First-principles data

| Compound | Case | Theory | Remark | Relative energy (wurtzite phase = 0) [meV per formula unit] |
|---|---|---|---|---|
| rock salt Al0.75Sc0.25N with P on 2.08% of the anion sites | no applied stress, one SQS realization with cell contents Al36Sc12PN47 | HSE06 on r²SCAN+rVV10 geometries | the same calculation in r2SCAN+rVV10 missed its lab check | 214.5 |
| zinc blende GaN with Dy on 4.17% of the cation sites | stress-free, one quasi-random Ga46Dy2N48 cell | HSE06 on r²SCAN+rVV10 geometries | not checked against measurements | 25.0 |
| (Zn, Sn)-codoped AlN in the rocksalt structure (8.33% and 8.33% of cation sites, respectively) | no applied stress, one SQS realization with cell contents Al40Zn4Sn4N48 | r2SCAN meta-GGA | the same calculation in r2SCAN+rVV10 missed its lab check | 425.5 |
| Ca-substituted ZnO in the zinc blende structure, with a Ca cation site fraction of 41.7% | no applied stress, one SQS realization with cell contents Zn28Ca20O48 | DFT-LDA | not checked against measurements | 43.7 |